Calculated properties

dolomite-type SrMgC2O6; DFT-PBEsol; compression modulus: 88 GPa
TiWMoSi6 (space group Fmm2); PET-MAD-S 1.6 (machine-learned potential); compression modulus: 174 GPa
Tl2In2BrCl5 (space group P1); DFT-PBEsol; compression modulus: 18 GPa
Cd4HgSSe4 (space group R3m); PET-OMat-S (machine-learned potential); compression modulus: 45 GPa
In2B3P5 (space group Imm2); DFT-PBEsol; compression modulus: 98 GPa
ordered W0.8Mo0.2N (space group P-6m2); DFT-PBEsol; compression modulus: 396 GPa
cubic double perovskite strontium aluminum tantalate, at 5 GPa; DFT-PBEsol; compression modulus: 205 GPa
BaInSb (space group P3m1); DFT-PBEsol; compression modulus: 33 GPa
Ag2HgSiSTe3 (space group Cm); PET-OMAD-S (machine-learned potential); compression modulus: 30 GPa
LuInB2O6 (space group R-3); PET-OMAD-S (machine-learned potential); compression modulus: 136 GPa
WRuAl2 (space group Ama2); DFT-PBEsol; compression modulus: 196 GPa
Zn5CdS2Se4 (space group P1); MACE-MPA-0 (machine-learned potential); compression modulus: 57 GPa